Computed values

| crystal | case | theory | remark | result |
|---|---|---|---|---|
| amorphous In-Ga-Zn oxide (In:Ga:Zn = 1:3:2) | Ga atom (bonded to 4 O; 1.90 Å from the defect) at an O vacancy (charge +2; the missing O was bonded to 3 Ga; nearest metals Ga at 1.7 Å, Ga at 1.9 Å, Zn at 3.1 Å, Zn at 3.3 Å and Ga at 3.4 Å) | HSE06 on r²SCAN geometries | such values missed their lab check; a learned potential made the glass; includes a lasting rearrangement of the glass | nuclear quadrupole coupling constant C_Q of ⁷¹Ga 16.6 MHz |
| rock-salt SnAs | - | RPBE + Boltzmann transport with electron-phonon scattering | the same calculation in r2SCAN missed its lab check on Hall coefficients for a constant mean free path; the phonons aren't converged | low-field ordinary Hall constant at 295 K (positive if hole-like) -2.10 ×10⁻¹⁰ m³/C; 295 K carrier Hall mobility (phonon scattering only) 18 cm²/(V s) |
| one hafnium atom on free-standing graphene with a six-atom hole (one ring) whose 6 rim atoms each carry one hydrogen atom | - | r²SCAN+rVV10 | not checked against measurements; a trap on the path costs more to leave | Eb for penetration through the sheet, from the landing site 0.71 eV |
| gaseous Si(NMe2)2(NEtMe) | name: bis(dimethylamido)(ethylmethylamido)silicon | ωB97X-D3(BJ) | - | shortest center-to-ligand Si-N distance 1.727 Å; longest Si–N distance from the central atom to a ligand 1.733 Å; smallest nitrogen–silicon–nitrogen angle 107 °; ∠(N–Si–N)_max 111 ° |
| surface reaction RhO(CH2CHCH2)_ads → RhO_ads + CH2CHCH2_ads over Rh(211) | - | harmonic transition-state theory on RPBE//rev-vdW-DF2 | - | log10 k_fwd (s⁻¹) at 200 °C 11.6; log10 k_fwd (s⁻¹) at 300 °C 11.9; log10 k_fwd (s⁻¹) at 400 °C 12.0; log₁₀(k_−1/s⁻¹), reverse step, per site with θ = 1 for each reacting adsorbate, T = 300 °C 5.9 |
| boron substituted for silicon at the (101) twin boundary in MnP-structured NiSi | one impurity atom per 1.01 nm² | DFT (PBEsol) | not checked against measurements | minimum segregation energy over all sites, relative to a substitutional site in bulk NiSi (negative if bound) -0.19 eV |
| ligand exchange [Sn(OH)4(H2O)2] + C3H4O4 → [Sn(C3H2O4)(OH)2(H2O)2] + 2 H2O in water | ligand, in any protonation state: malonate | r²SCAN-D4/SMD//B3LYP-D4 with no outer waters | not checked against measurements, and ωB97M-V/SMD's mean absolute error on binding constants is 8.1 log units | base-10 logarithm of the equilibrium constant at 25 °C 6.0 |
| uncovered Ru(0001) compared with a SiOCH surrogate, methylated amorphous SiO2 carrying 2.8 Si-bound CH3 and 1.4 OH per nm² | initial uptake of bis(cyclopentadienyl)ruthenium after the inhibitor bis(dimethylamino)dimethylsilane (100 Pa; a layer with a one-molecule gap in each cell wherever it stays, which leaves SiOCH with none), precursor pressure of 10 Pa | transition-state theory on rev-vdW-DF2//r²SCAN+rVV10 (no better than guessing on published processes) | this method missed its lab check on sticking probabilities; first steps on ideal surfaces, not a film's selectivity; one patch of a glass that a learned potential made; the slab may have a lower form; this approach missed its lab check on selectivity; uptake on Ru(0001) is rough; uptake on SiOCH may be too low | log10 of the uptake rate ratio of Ru(0001) to SiOCH at 150 °C 22.7; log10 of the uptake rate ratio of Ru(0001) to SiOCH at 250 °C 18.1; log10 of the uptake rate ratio of Ru(0001) to SiOCH at 350 °C 15.0 |
| bare (111)-oriented gold surface | ordered monolayer of the phosphonic acid C18H39O3P (R-PO(OH)2 → RPO3H* + ½ H2, R = octadecyl), Γ = 4.58 molecules nm⁻², 1/cell | rev-vdW-DF2 | not checked against measurements; without the herringbone reconstruction | energy of reaction per attached molecule starting from the unfunctionalised substrate and the gas (negative if downhill) -1.89 eV; areal reaction energy ΔE/A (uncoated surface and gas as reference, ΔE < 0 favorable) -8.7 eV/nm²; substrate workfunction (WF) before SAM deposition 5.44 eV |
| 5-atom Ru cluster on CH3-terminated Si(111), with one CH3 per top-layer Si atom | lowest-energy structure found, unreacted with the surface | DFT (PBEsol) | the same calculation in r2SCAN+rVV10 missed its lab check; may include a change of the surface itself; an atom lies within the surface; includes the cost of raising sunken adatoms to the surface | average adatom–adatom binding energy per atom of the cluster, isolated-adatom reference (positive = attractive) -1.95 eV; energy to remove one atom from the cluster as an isolated adatom -0.20 eV |
| low-density amorphous structure of InGaZnO4 at 5.53 grams per cubic centimetre | O atom (bonded to 1 In, 1 Ga and 2 Zn; to 1 In, 1 Ga and 1 Zn without the defect; 2.87 Å from the defect) at an O vacancy holding one H (charge -1; as H on metal; the missing O was bonded to 2 In, 1 Ga and 1 Zn; nearest metals Zn at 1.6 Å, In at 2.0 Å, In at 2.7 Å, Ga at 3.3 Å and Zn at 3.4 Å) | LAK on r²SCAN geometries | such values missed their lab check; a learned potential made the glass; metals trap two of the electrons, and in HSE06 such forms are almost never as stable as charge +1; includes a lasting rearrangement of the glass | ¹⁷O quadrupole coupling C_Q (eQV_zz/h) -3.21 MHz |
| intermediate of the gas-phase oxidative addition Ru(acac)2(CO) + SiH4 → RuH(SiH3)(acac)2(CO) | singlet, with both the old and the new bonds; acac: acetylacetonate | PW6B95-D3(BJ)//ωB97X-D3(BJ) | not checked against measurements | enthalpy change from the free reactants at 298 K -70.5 kJ mol⁻¹ |